K2CdSiS4 (C2, No. 5) / r2SCAN+rVV10, an upper bound / polar well depth 0.1 meV per atom / polarisation reversal barrier 0.1 meV per atom
sodium yttrium technetium oxide NaYTc2O6 (Pmc2_1, No. 26) / r2SCAN, an upper bound / polar well depth 37.5 meV per atom / polarisation reversal barrier 37.5 meV per atom
SrBe(OH)4 (C2, No. 5) / r2SCAN+rVV10, an upper bound / polar well depth 9.2 meV per atom / polarisation reversal barrier 376.9 meV per atom